Computed values

We ran DFT (r2SCAN) on Sn₂RuSc₃LaSr (P4/mmm, tetragonal) and found that its volume is 26.8 Å³ per atom.
We ran hybrid DFT (HSE06) on RhBiO₃ (R-3, rhombohedral) and found that its volume is 16.8 Å³ per atom.
When Sr₂₀O₃₅As₈ (P1, triclinic) is calculated with HSEsol, the volume is 16.8 Å³ per atom.
We ran HSE06+D3 on Cd₃As₂S₈ (P-4n2, tetragonal) and found that its volume is 24.7 Å³ per atom.